Calculated properties

We ran HSE06 on r²SCAN geometries on cleavage along the (111) plane of silicon (Si) (space group Fd-3m, cubic) (cut between atomic planes 2.36 Å apart, reconstructed in a cell of 3.85 × 6.66 Å) (remark: not checked against measurements) and found that its relaxed cleavage energy (sum over both faces, most stable structure found in r2SCAN) is 2.98 J/m².
We ran RPBE on rescaled PBEsol geometries on cleavage through a sheet of P on Co sites in the (0001) plane of Co (space group P63/mmc) (4.78 P per nm² or 1 per 4 primitive cells of the plane, neutral cell, cut between atomic planes 1.98 Å apart) (remark: not checked against measurements) and found that its Griffith work of fracture after relaxation (both fracture surfaces together) is 3.08 J/m².
We ran HSE06 on r²SCAN geometries on cleavage on the (111) plane of ZnS (space group F-43m) (cut between atomic planes 2.34 Å apart, with Zn outermost on one side and S on the other) (remark: not checked against measurements; may depend on the slab's thickness) and found that its relaxed cleavage energy (sum over both faces, 1×1 cell) is 3.22 J/m².
When cleavage along the (100) plane of tantalum nitride (TaN) (space group Fm-3m, cubic) (cut between atomic planes 2.20 Å apart, with Ta and N outermost on both sides) is calculated with DFT-r2SCAN (remark: not checked against measurements; in r2SCAN the structure is unstable, or nearly so, even before it's strained; may depend on the slab's thickness; r2SCAN probably overstates the clean faces' magnetism), the relaxed cleavage energy (sum over both faces, 1×1 cell) is 1.81 J/m².
We ran DFT-r2SCAN on cleavage on the (001) plane of TiSi2 (space group Fddd) (C54 structure, axes b < a < c, cut between atomic planes 2.13 Å apart, with Ti and Si outermost on both sides) (remark: not checked against measurements) and found that its relaxed cleavage energy (sum over both faces, 1×1 cell) is 4.01 J/m², its rigid decohesion energy (sum over both surfaces, no relaxation) is 4.06 J/m², its σ_max of the rigid traction–separation curve is 35.7 GPa, its opening δ at σ_max is 0.51 Å and its unrelaxed work of separation per bond broken is 0.83 eV.
When cleavage fracture on a (111) plane decorated with Zr_Al substitutional defects in aluminum (Al) (space group Fm-3m, cubic) (3.63 Zr per nm² or 1 per 4 primitive cells of the plane, neutral cell, cut between atomic planes 2.30 Å apart) is calculated with DFT-r2SCAN (remark: not checked against measurements), the Griffith work of fracture after relaxation (both fracture surfaces together) is 2.00 J/m².
We ran PBEsol on rescaled r²SCAN geometries on cleavage along the (100) plane of zirconium carbide (ZrC) (space group Fm-3m, cubic) (cut between atomic planes 2.36 Å apart, with Zr and C outermost on both sides) (remark: not checked against measurements) and found that its relaxed cleavage energy (sum over both faces, 1×1 cell) is 3.65 J/m², its rigid decohesion energy (sum over both surfaces, no relaxation) is 3.82 J/m² and its critical stress σc for rigid cleavage, estimated at the r²SCAN peak-stress opening is 29.0 GPa.
When cleavage along the (111) plane of titanium aluminide (TiAl) (space group P4/mmm, tetragonal) (L10 structure, cut between atomic planes 2.31 Å apart, with Ti and Al outermost on both sides) is calculated with r²SCAN+rVV10 on r²SCAN geometries (remark: not checked against measurements; r2SCAN probably overstates the clean faces' magnetism), the relaxed cleavage energy (sum over both faces, 1×1 cell) is 3.77 J/m², the rigid decohesion energy (sum over both surfaces, no relaxation) is 3.89 J/m² and the critical stress σc for rigid cleavage, estimated at the r²SCAN peak-stress opening is 24.5 GPa.
When cleavage fracture on a (100) plane decorated with Sb_Cu substitutional defects in copper (Cu) (space group Fm-3m, cubic) (3.92 Sb per nm² or 1 per 4 primitive cells of the plane, neutral cell, cut between atomic planes 1.79 Å apart) is calculated with PBEsol on rescaled r²SCAN geometries (remark: not checked against measurements), the Griffith work of fracture after relaxation (both fracture surfaces together) is 2.50 J/m².
We ran PBEsol on rescaled r²SCAN geometries on cleavage fracture on a (111) plane decorated with Mg_Rh substitutional defects in rhodium (Rh) (space group Fm-3m, cubic) (4.0 Mg per nm² or 1 per 4 primitive cells of the plane, neutral cell, cut between atomic planes 2.19 Å apart) (remark: not checked against measurements; may be of another magnetic state) and found that its Griffith work of fracture after relaxation (both fracture surfaces together) is 4.56 J/m².
We ran DFT-r2SCAN on cleavage along the (110) plane of carbon (C) (space group Fd-3m, cubic) (cut between atomic planes 1.26 Å apart) (remark: not checked against measurements) and found that its relaxed cleavage energy (sum over both faces, 1×1 cell) is 11.25 J/m², its rigid decohesion energy (sum over both surfaces, no relaxation) is 14.06 J/m², its σ_max of the rigid traction–separation curve is 131.1 GPa, its opening δ at σ_max is 0.53 Å and its unrelaxed work of separation per bond broken is 3.93 eV.
We ran r²SCAN+rVV10 on r²SCAN geometries on cleavage on the (10-11) plane of Ru (space group P63/mmc) (cut between atomic planes 1.71 Å apart) (remark: not checked against measurements) and found that its relaxed cleavage energy (sum over both faces, 1×1 cell) is 7.14 J/m², its rigid decohesion energy (sum over both surfaces, no relaxation) is 7.40 J/m² and its critical stress σc for rigid cleavage, estimated at the r²SCAN peak-stress opening is 48.3 GPa.
When cleavage on the (100) plane of HfN (space group Fm-3m) (cut between atomic planes 2.26 Å apart, with Hf and N outermost on both sides) is calculated with PBEsol on rescaled r²SCAN geometries (remark: not checked against measurements), the relaxed cleavage energy (sum over both faces, 1×1 cell) is 3.45 J/m², the rigid decohesion energy (sum over both surfaces, no relaxation) is 3.93 J/m² and the critical stress σc for rigid cleavage, estimated at the r²SCAN peak-stress opening is 34.0 GPa.
We ran PBEsol on rescaled r²SCAN geometries on cleavage along the (111) plane of sodium chloride (NaCl) (space group Fm-3m, cubic) (with a stepped cut in a cell of 7.92 × 7.92 Å at 60°) (remark: not checked against measurements; may depend on the slab's thickness; may be of another magnetic state) and found that its relaxed cleavage energy (sum over both faces, most stable structure found in r2SCAN) is 0.771 J/m².
When cleavage along the (211) plane of nickel monoaluminide (NiAl) (space group Pm-3m, cubic) (with a stepped cut in a cell of 4.95 × 8.09 Å) is calculated with DFT-r2SCAN (remark: not checked against measurements), the relaxed cleavage energy (sum over both faces, most stable structure found in r2SCAN) is 4.16 J/m².
When cleavage along the (111) plane of ruthenium aluminide (RuAl) (space group Pm-3m, cubic) (cut between atomic planes 0.86 Å apart, with Ru outermost on one side and Al on the other) is calculated with DFT-r2SCAN (remark: not checked against measurements; r2SCAN probably overstates the clean faces' magnetism), the relaxed cleavage energy (sum over both faces, 1×1 cell) is 5.98 J/m², the rigid decohesion energy (sum over both surfaces, no relaxation) is 6.29 J/m², the σ_max of the rigid traction–separation curve is 36.4 GPa, the opening δ at σ_max is 0.64 Å and the unrelaxed work of separation per bond broken is 0.50 eV.